Computed values

compound	space group	system	method	remark	effective mass of electrons [mₑ]
C7H3IN4	P21	-	HSE06+D3(BJ)	doubtful	8.16
Pb4ZnS2Se3	R-3m	-	MS-PBEl	-	0.22
LiTaS3	Pnma	+2% biaxial strain parallel to (010)	DFT-PBEsol	-	0.58
Mg3ZnAl2P2N8	P1	-	DFT-PBEsol	-	0.37
gallium orthoniobate	Pnc2	-	AM05	doubtful	1.45
Bi3SbS3	P2_1/m	-2% biaxial strain parallel to (100)	DFT-r2SCAN	-	0.40
C8H7PO2	P21	-	DFT (LDA)	-	4.77
PbSrSc4O8	P-31m	-	DFT-r2SCAN	-	1.72
ordered MoTe1.75Se0.25	Cm	-	r²SCAN+rVV10	doubtful	0.65
C7H5Br2NO2	P-1	+3% uniaxial strain along [001], other dimensions held	HSE06+D3(BJ)	doubtful	5.36
Li2SnGeSe4	Cm	using the Li2SnGeS4 cell parameters	SCAN+rVV10	-	0.27
Ag4SiGeS6	P1	+1% uniaxial strain along [100]	DFT-PBEsol	-	0.15
Zn2PN3	Cmc21	-	DFT-r2SCAN	-	0.33
HfW2Se8	P-3m1	-	rev-vdW-DF2	-	0.57
Cs2KYBr6	Fm-3m	+2.4% biaxial strain parallel to (001)	r²SCAN-L	doubtful	1.69
In5GaAlN7	R3m	uniaxially strained by -1.5% along [0001]	DFT-r2SCAN	-	0.13